Computed values

| formula | symmetry | system | theory | surface energy σ [J m⁻²] |
|---|---|---|---|---|
| Ba16AgHf3O24 | P-1 | (100) surface | DFT-r2SCAN | 0.79 |
| (0001) hexagonal Y5Ge3 surface | P63/mcm, no. 193 | - | DFT-r2SCAN | 1.19 |
| (112) tetragonal Ni4Pd2In2N surface | I4/mmm, no. 139 | no spin | DFT-r2SCAN | 1.49 |
| (111) orthorhombic Zr3AlGe2Si3 surface | Cmcm, no. 63 | - | DFT-r2SCAN | 1.53 |
| (10-17) rhombohedral NaBiTe2 surface | R-3m, no. 166 | - | r2SCAN+rVV10 | 0.40 |
| monoclinic CsRb(SH)(SeH) | Pm, no. 6 | (11-1) slab | r2SCAN+rVV10 | 0.20 |
| Hf2Zr5B4N4 | R-3m | (0001) surface | DFT-r2SCAN | 2.61 |
| Mg2TeS | I-42d | (110) surface | DFT-r2SCAN | 0.49 |
| (10-11) NiAs-type magnesium telluride surface | - | - | DFT-r2SCAN | 0.44 |
| (111) orthorhombic VOsB4 surface | Pmma, no. 51 | - | DFT-r2SCAN | 3.15 |
| (011) orthorhombic Mn4FeCo3 surface | Immm, no. 71 | - | DFT-r2SCAN | 2.37 |
| (10-14) rhombohedral NaAlS2 surface | R-3m, no. 166 | - | DFT-r2SCAN | 0.33 |
| Sc2O2Se | P-3m1 | (01-11) surface | DFT-r2SCAN | 0.64 |
| Mg2Ni3Ga | R-3m | (10-17) surface, no spin | DFT-r2SCAN | 1.77 |
| (110) cubic Sc2CoGa surface | Fm-3m, no. 225 | - | DFT-r2SCAN | 1.61 |
| Au2AsP2 | C2/m | (010) surface | DFT-r2SCAN | 0.79 |